Calculated properties

We ran transition-state theory on optB88-vdW//r2SCAN+rVV10 on the reaction RuO(μ-O)2* + H2 → RuH(OH)(μ-O)2* on Si(100)-(2×1), with one H on each dimer atom, carrying the product of RuO4 → RuO3* + O* (with further changes of bonds, opening one of the surface's Si-Si bonds, with one of its O inserted into a bond of the surface) (supercell area 1.18 nm², p_gas = 10 Pa) (remark: not checked against measurements; its electronic state is in doubt; other bonds change too; the precursor's own reaction is doubtful; the product can fall back, so it assumes a further step that takes 1 s; the reference surface relaxed to a lower form; the surface rearranged as it relaxed) and found that its log10 of the net rate per site in s⁻¹, ignoring competing reactions (150 °C) is -1.7, its log10 of the net rate per site in s⁻¹, ignoring competing reactions (250 °C) is -1.4, its log10 of the net rate per site in s⁻¹, ignoring competing reactions (350 °C) is -2.6 and its log10 of the net rate per site in s⁻¹, ignoring competing reactions (450 °C) is -3.7.
When HfCl4 adsorbed on a full inhibitor layer of diethyl disulfide (bound by Et2S2 → 2 C2H5S*; 2.7 per nm²) on clean Cu(111) (supercell area of 1.48 nm²) is calculated with r2SCAN+rVV10 (remark: not checked against measurements), the molecular adsorption energy (negative if bound) is -0.79 eV.
We ran r2SCAN+rVV10 on tricarbonyl(1,3-cyclohexadiene)ruthenium adsorbed on clean Co(0001) (supercell area of 0.84 nm²) and found that its change in the cell's dipole moment on adsorption (positive if its positive end points outward) is 0.51 e Å, its change in work function on adsorption is -1.09 eV, its zero-point correction to the adsorption energy is -0.06 eV and its harmonic entropy of adsorption (250 °C, 1 bar) is -239 J/(mol K).
We ran transition-state theory on ωB97M-V//r2SCAN+rVV10 on the reaction O-[C3H9Si]* + Y(MeCp)3 → O-Y(MeCp)2* + [C3H9Si]MeCp (Y(MeCp)3 = tris(methylcyclopentadienyl)yttrium) at a full inhibitor layer of (dimethylamino)trimethylsilane (bound by SiMe3(NMe2) + H* → SiC3H9* + C2H7N; 2.5 per nm²) on amorphous HfO2 with 6.7 OH per nm² (1.19 nm² cell, gas at 10 Pa) (remark: not checked against measurements; from a constrained structure, not a true saddle; one patch of a glass that a learned potential made; with estimated vibrations) and found that its log10 of the rate constant of the reaction from the adsorbed state in s⁻¹ (250 °C) is -25.2.
When pentakis(dimethylamido)tantalum adsorbed on a full inhibitor layer of aniline (bound by aniline → C6H6N* + ½ H2; 2.7 per nm²), less one molecule per cell, on clean W(110) (supercell area of 1.48 nm²) is calculated with rev-vdW-DF2//r2SCAN+rVV10 (remark: not checked against measurements), the molecular adsorption energy (negative if bound) is -0.94 eV.
When the reaction [CHO2]* + Mo(CO)6 → [CHO2]Mo(CO)5* + CO at a full inhibitor layer of HCOOH (bound by HCOOH → CHO2* + ½ H2; 5.6 per nm²) on bare TiN(100) (1.78 nm² cell, gas at 10 Pa) is calculated with transition-state theory on r2SCAN+rVV10 (remark: not checked against measurements; from a constrained structure, not a true saddle; with estimated vibrations), the log10 of the reverse rate constant in s⁻¹ (250 °C) is 6.3 and the log10 of the reaction probability per collision (250 °C) is -20.1.
We ran optB88-vdW//r2SCAN+rVV10 on the reaction O-H* + HfCl4 → O-HfCl3* + HCl at a full inhibitor layer of (dimethylamino)trimethylsilane (bound by SiMe3(NMe2) + H* → SiC3H9* + C2H7N; 2.8 per nm²) on hydroxylated (0001) surface of wurtzite ZnO with 5.6 bridging OH groups per nm² (supercell area of 1.44 nm²) (remark: not checked against measurements; a surface atom is drawn up, over an unknown barrier; from a constrained structure, not a true saddle; other bonds change too; the polar slab has an unscreened field; the top may be a constrained point on the way into the layer) and found that its transition-state energy (relative to the separated reactants) is 0.25 eV and its shift of the transition-state energy by the inhibitor (inhibited less uninhibited surface, each at its best site) is 2.85 eV.
When the reaction MoO2Cl2 → MoO2Cl* + Cl* at a full inhibitor layer of trimethoxy(propyl)silane (bound by Si(nPr)(OMe)3 → SiC6H15O3* + ½ H2; 1.8 per nm²) on clean Pt(111) (supercell area 1.67 nm², p_gas = 10 Pa) is calculated with transition-state theory on r2SCAN+rVV10 (remark: not checked against measurements; from a constrained structure, not a true saddle; the top may be a constrained point on the way into the layer; with estimated vibrations), the Arrhenius activation energy of the reaction from the adsorbed state (400 °C) is 0.02 eV and the log10 of the prefactor of the reaction from the adsorbed state in s⁻¹ (400 °C) is 12.6.